## D03 Fe3Ga
TM results
D(E) averaged from about 0.2 eV below to about 0.2 eV above EF: 1.080 states/eV per atom
avg. Fermi velocity vF: 2.525 10⁵ m/s
spin polarization ratio near the Fermi energy: -55.10 %
largest atomic spin magnetic moment: 2.391 μ_B
measured: ordered moment 1.5 μB (for Fe, 298 K, site A)

## CHf2N (No. 129)
PBEsol results
phonon resistivity ρph perpendicular to c at T = 300 K: 9.274 μΩ·cm
phonon-induced electrical resistivity in the c direction at 300 K: 27.28 μΩ·cm
e-ph coupling constant: 0.346
mean free path of electrons at 300 K: 12.82 nm

## CuCNSe (R3m)
HSEsol results
calculated band-gap energy: 3.04 eV

## AsNa3Sb2Sr3 (No. 189), at 1.5 GPa
HSE06 results
calculated minimum vertical band gap: 1.781 eV

## Al2Br6Ra (No. 146)
rVV10 results
ω_max(Γ) of the simulation cell: 437.1 cm-1

## rhombohedral lanthanum gallate, ε_biax = +1.2% in the (0001) plane
r2SCAN results
static εr: 31.9
measured: unstrained LaGaO3 (phase not stated): static permittivity 26 (single crystal, at 500 GHz)

## BiO6Sr2Ta (No. 12)
PBEsol results
mean atomic volume: 14.6 A^3/atom

## Mg3HgS4 (Cmmm), +1.8% shear strain between [100] and [010]
HSE06 results
average nearest-neighbor distance: 2.614 angstrom
min. Mg–1NN distance: 2.581 angstrom
first-shell Mg bond distance (max.): 2.659 angstrom

## AuGa3Mg3Pt2 (No. 189)
r2SCAN+SOC results
ΔEf: -0.61 eV atom⁻¹

## BaCuTe2 (No. 119)
r2SCAN results
D(E) averaged from about 0.2 eV below to about 0.2 eV above EF: 0.584 states/eV per atom
avg. Fermi velocity vF: 3.569 10⁵ m/s
VRH shear modulus G: 20.14 GPa
VRH-averaged elastic modulus E: 52.54 GPa
second-order elastic constant C11: 82.23 GPa
second-order elastic constant C12: 25.20 GPa

## Nb3Ru (No. 71)
optB88-vdW results
ΔEf: -0.19 eV atom⁻¹

## Co2ZnSi2 (P4/mbm)
PBEsol results
wavenumber of the lowest-lying optical phonon at the Brillouin zone centre (negative if imaginary): -28.02 cm-1